Computed values

| Formula | Space group | Case | Functional | Remark | Result |
|---|---|---|---|---|---|
| HfSSe | Cm | - | GLLB-SC | - | calculated smallest direct gap 1.776 eV |
| MoReS$_{2}$Te$_{2}$ | Imm2, #44 | neutral sulfur vacancy (next to 2 Mo and 1 Re), 24-atom cell, from the pure elements | AM05 | doubtful: it includes the strain energy of another functional's geometry | formation energy 4.09 eV |
| Al2GaInP2N2 | Pm | - | PBE | doubtful | shear modulus (Hill average) 55.21 GPa; Young's modulus (Hill average) 140.9 GPa; Poisson's ratio (Hill average) 0.276; Vickers hardness (empirical estimate) 8.337 GPa; longitudinal speed of sound in a polycrystal 6.588 km/s; transverse speed of sound in a polycrystal 3.666 km/s |
| HfZrTiN$_{3}$ | P3m1, #156 | neutral nitrogen vacancy (next to 3 Ti and 3 Zr), 24-atom cell, from the pure elements | PBE | - | formation energy 2.81 eV |